{"compound": "boron nitride", "space_group": "F-43m", "system": "carbon-magnesium pair (C_N–Mg_B), charge -1, spin 1/2, about C3v symmetry, nucleus: N with 4 B at 1.54 to 1.58 Å, 2.33 Å from the atom with the most spin, mean of 3 alike", "method": "r2SCAN on HSE06 geometries", "quadrupolar coupling constant C_Q for nitrogen-14 [MHz]": -0.21, "Voronoi atomic spin population ρ [electrons]": 0.054}
{"compound": "boron arsenide", "space_group": "F-43m", "system": "As-site Ge at the 90° B-core Shockley partial, Burgers vector 1/6⟨112⟩, line along ⟨110⟩, glide plane (111), core structure: glide set, with the double-period reconstruction, one defect per 13.5 Å of line", "method": "r²SCAN", "remark": "not checked against measurements; includes the potential of a charged line, which depends on the cell", "ε(0/-1) − E_VBM,bulk at the core [eV]": 0.17}
{"compound": "amorphous Ga-Zn oxide (Ga:Zn = 5:1)", "system": "O atom (bonded to 3 Ga; 2.83 Å from the defect) at an O vacancy holding one H (charge +1; as H on metal; the missing O was bonded to 3 Ga; nearest metals Ga at 1.9 Å, Ga at 2.0 Å, Ga at 2.1 Å, Ga at 3.0 Å and Ga at 3.5 Å)", "method": "r²SCAN", "remark": "such values missed their lab check; a learned potential made the glass", "¹⁷O C_Q [MHz]": 4.76, "η_Q": 0.70}
{"compound": "aminated m-HfO2(001) with 3.8 bridging NH2/nm² and 3.8 bridging OH/nm²", "system": "surface Hf atom (bonded to 5 O and N, and to O of the adsorbate; 1.2 Å below the adsorbate-free surface's top heavy atom; one of 2 alike) beside reacted HCOOH (split into CHO2 (on Hf) and H (on N)), coverage 0.95 × 10¹⁴ cm⁻²", "method": "r2SCAN ΔSCF on r2SCAN+rVV10 geometries", "remark": "its lab check passed, but had no case like this; the surface is metastable, as it has a lower form; other products may be lower; less sure for a transition metal in a compound", "Hf 4f7/2 chemical shift referenced to the substrate's own Hf 4f7/2 line [eV]": -0.02, "Hf 4f7/2 CLS in the initial-state approximation, relative to the substrate peak [eV]": -0.18, "Hf 4f7/2 XPS shift due to final-state effects, measured from the substrate's own peak [eV]": 0.16}
{"compound": "tantalum nitride", "space_group": "Fm-3m", "system": "suspended (100)-oriented film, 0.44 nm in thickness,, 2 atomic layers thick, [001] transport direction, T = 300 K", "method": "PBEsol + non-self-consistent spin-orbit coupling on rescaled r2SCAN geometries", "remark": "not checked against measurements", "ballistic conductance per unit width [G₀/nm]": 8.69, "Sharvin conductance per unit area [×10¹⁵ S/m²]": 1.54, "ballistic conductance per unit area normalised by its bulk value": 1.09, "electrical conductivity normalized to the bulk value for the same constant relaxation time": 0.870}
{"compound": "amorphous SrTiO3", "system": "reaction Sr-O + HF → Sr-F + H-O of one molecule with one Sr-O bond, at one 2.55 Å bond picked for a low transition state, with the attacked Sr bonded to 6 O, and the leaving O to 1 Ti and 3 Sr at angles of 93°, 100° and 143° to the bond", "method": "r2SCAN+rVV10", "remark": "this method missed its lab check on reaction energies; a learned potential made the glass; other bonds change too; the search is unsure in glasses with a metal; the molecule falls apart with no barrier; the attacked bond doesn't fully break", "ΔG of reaction at 25 °C, 1 bar per gas [eV]": -1.25, "ΔG of reaction at 400 °C, 1 bar per gas [eV]": -0.71, "ΔG of reaction at 900 °C, 1 bar per gas [eV]": -0.02}
{"compound": "non-crystalline Ta2O5", "system": "reaction Ta-O + CH3OH → Ta-OCH3 + H-O of one molecule with one Ta-O bond, for one 1.9 Å Ta–O bond chosen for its low-energy transition state, attacked Ta coordinated by 6 O, leaving O by 2 Ta, Ta–O–Ta angle 130°", "method": "rev-vdW-DF2 on r2SCAN+rVV10 geometries", "remark": "barely checked against measurements; a learned potential made the glass; other bonds change too; probably about 0.2 eV too low, to judge by coupled cluster on molecules; the search is unsure in glasses with a metal; the attacked bond doesn't fully break", "transition-state energy relative to the gas-phase molecule and pristine glass [eV]": 0.39, "transition-state energy above the molecule's lowest state beside the bond [eV]": 0.39}
{"compound": "gas-phase formation of Al(CH3)(OOH)Cl and CH4 from Al(CH3)2Cl and H2O2 by protonolysis", "method": "transition-state theory with Eckart tunneling on ωB97M-V//ωB97X-D3(BJ)", "remark": "this method missed its lab check on rates", "log₁₀ reaction probability per collision (100 °C, high-pressure limit)": -5.0, "log₁₀ reaction probability per collision (200 °C, high-pressure limit)": -5.0, "log₁₀ reaction probability per collision (300 °C, high-pressure limit)": -5.0, "log₁₀ reaction probability per collision (400 °C, high-pressure limit)": -4.9}